| Compound | Space group | Case | Functional | Remark | Result |
|---|---|---|---|---|---|
| the reaction CH3CH2I* → C2H5* + I* on Mo(110) precovered with 2.9 (CH3)3CN per nm² | - | 1.75 nm² cell | harmonic transition-state theory on r2SCAN+rVV10//rev-vdW-DF2 | the same calculation in rev-vdW-DF2 missed its lab check on clean surfaces' barriers; any barrier to entering the layer is left out | log10 of the reactive sticking coefficient at 300 °C, neglecting site blocking by the layer 0.0 |
| TaN | P-6m2 | P trapped at a vacancy of Ta, P coordination: 2 N, incl. E_f(V_Ta) vs. elemental Ta, P source: PH3, H2 released | PBEsol on rescaled r2SCAN geometries | not checked against measurements | heat of solution without zero-point correction 4.71 eV; dissolution energy with r2SCAN zero-point correction 4.52 eV |
| bare (100) facet of MgO | - | ligand transfer O* + MoF6 → O-MoF5* + F*, which hands F to a top Mg atom (originally bonded to 5 O), 1.41 nm² slab cell | HSE06-D3(BJ)//r2SCAN+rVV10 | not checked against measurements; a higher saddle may lie on the way; a lower path may exist; includes a rearrangement of the surface; its electronic state is in doubt; the path was followed in a higher electronic state | energy barrier for the back reaction 0.15 eV |
| tetragonal BaTiO3 | P4mm | Ag interstitial | DD-RSH-CAM | the perfect host is probably unstable at 0 K; a lower state may be missing; this method missed its lab check on levels | zero-phonon line for hole capture in charge state +1 2.34 eV; relaxation energy for hole capture in charge state +1 1.07 eV; mean phonon energy of the q → q + 1 hole-capture transition with q = +1 61 meV; lower bound on the HR factor for hole capture at charge +1 17.5; classical activation barrier to radiationless hole capture at a centre of charge +1 0.38 eV; free-to-bound emission peak (radiative hole capture, initial q = +1) 1.28 eV |
| buckled-dimer Si0.5Ge0.5(100)p(2×2) surface without adsorbates | - | C atom (in CH3; bonded to 3 H, and to Si of the surface) of reacted AlMe2(OiPr) (split into C4H10AlO (on Ge and Si) and CH3 (on Si)), adsorbed at a surface density of 0.82 × 10¹⁴ per cm² | r2SCAN+rVV10 | one random arrangement of the alloy; other products may be lower | d(C–H) 1.09 angstrom; bond length between adsorbate C and surface Si 1.89 angstrom; Δz above the uppermost heavy atom of the adsorbate-free surface 1.3 angstrom |
| rhombohedral LaAlO3 | - | complex formed by the H interstitial and N at the O position, ground-state configuration in each charge state | HSE06 | rough, as the host's stress is far from linear; the pair may not be bound; not checked against measurements | relaxation volume for q = -2, EF at the VBM 9.8 Å³; ΔV_rel (q = -2, EF = EC) 12.7 Å³; dΔE_f/dε for (001) in-plane biaxial strain (positive in tension), q = -2, εF = 0 at the VBM -84 meV/%; lowest slope of formation energy vs. tensile strain among defect orientations, uniaxial stress along [100], charge -2, Fermi level at the valence band maximum -126 meV/%; max. dE_f/dε over orientations (uniaxial stress ∥ [100], tensile ε > 0, q = -2, EF = E_VBM) 48 meV/% |
| Mo2C | Pbcn | B trapped at a vacancy of C, B at a site neighboring 6 Mo | r2SCAN | - | lowest of the three local vibrational mode energies of B (host atoms fixed) 81 meV; B LVM energy (middle of 3 modes, fixed host) 85 meV; ħω_max of the three B modes (fixed host) 88 meV |
| 2H-MoTe2 | P63/mmc | Bi at the Mo position | HSE06 | this method missed its lab check on levels | zero-phonon line (ZPL) for electron capture at q = 0 0.66 eV; relaxation energy E_rel (electron capture, initial charge 0) 0.02 eV; luminescence band maximum for radiative capture of an electron by the defect with charge 0 0.64 eV; free-to-bound emission linewidth at 300 K (electron capture in charge state 0) 0.07 eV |